DFT results

cubic Cu [Fm-3m], substitutional Ag-F pair (both on Cu sites), 108-site supercell, 3.02 Å apart, on lattice sites 3.57 Å apart, sharing 4 host neighbours
functional: r2SCAN meta-GGA
change in total relaxation volume on association of the two defects: 0.6 Å³
largest shift in position of any host atom: 0.12 Å
net Bader charge of silver: -0.18 e
minimum Ag-Cu distance: 2.59 Å
Ag off-site displacement: 0.01 Å
net Bader charge of fluorine: -0.75 e